DFT results

According to DFT (LDA), the α-PbO₂-type polymorph of TiO₂ with 2 substitutional Dy (Ti site) and 1 O vacancy per 16 TiO₂ units (stress-free, lowest-energy arrangement identified) (remark: the same calculation in r2SCAN+rVV10 missed its lab check; the rutile cell is partly reconstructed; the rutile cell can't hold a distortion that may lower it; the α-PbO2-type cell is partly reconstructed; these methods wrongly put other TiO2 phases below rutile; the α-PbO2-type cell's phonons weren't tested) has an energy relative to rutile of -66.0 meV per formula unit.

At the HSE06 on r2SCAN+rVV10 geometries level, anatase TiO2 with 1 Sc for Ti and 1 Ta for Ti in 16 formula units (lowest arrangement found, stress-free) (remark: the same calculation in r2SCAN+rVV10 missed its lab check; these methods wrongly put other TiO2 phases below rutile) shows an energy relative to rutile of -87.0 meV per formula unit.

At the r2SCAN+rVV10 level, brookite TiO2 with 1 Zr for Ti in 16 formula units (stress-free) (remark: this method missed its lab check; these methods wrongly put other TiO2 phases below rutile; the brookite cell's phonons weren't tested) shows an energy relative to rutile of -18.8 meV per formula unit.

At the DFT-PBEsol level, gallium- and chlorine-doped TiO₂ of the α-PbO₂ type (2 Ga in place of titanium and 2 Cl in place of oxygen in 8 formula units) (stress-free, lowest-energy arrangement identified) (remark: the same calculation in r2SCAN+rVV10 missed its lab check; the α-PbO2-type cell is partly reconstructed; these methods wrongly put other TiO2 phases below rutile; the α-PbO2-type cell's phonons weren't tested) shows an energy relative to rutile of 17.5 meV per formula unit.

At the DFT-PBEsol level, anatase-phase TiO₂ in which 1 La and 1 Sb replace Ti atoms in a cell of 8 formula units (stress-free, lowest-energy arrangement identified) (remark: the same calculation in r2SCAN+rVV10 missed its lab check; the rutile cell is partly reconstructed; functionals give different forms of the rutile cell; these methods wrongly put other TiO2 phases below rutile) shows an energy relative to rutile of -53.9 meV per formula unit.

At the DFT-PBEsol level, an α-PbO₂-type TiO₂ supercell (8 formula units) containing 2 Sn on the Ti sublattice (single quasi-random supercell, zero stress) (remark: the same calculation in r2SCAN+rVV10 missed its lab check; these methods wrongly put other TiO2 phases below rutile; the α-PbO2-type cell's phonons weren't tested) shows an energy relative to rutile of -35.5 meV per formula unit.

At the DFT (LDA) level, brookite (TiO₂)_8 containing 5 substitutional Sn at Ti positions (single quasi-random supercell, zero stress) (remark: the same calculation in r2SCAN+rVV10 missed its lab check; these methods wrongly put other TiO2 phases below rutile; the brookite cell's phonons weren't tested) shows an energy relative to rutile of 93.5 meV per formula unit.

At the DFT-PBEsol level, brookite TiO2 with 1 Al for Ti and 1 F for O in 16 formula units (stress-free, lowest-energy arrangement identified) (remark: the same calculation in r2SCAN+rVV10 missed its lab check; these methods wrongly put other TiO2 phases below rutile; the brookite cell's phonons weren't tested) shows an energy relative to rutile of -34.2 meV per formula unit.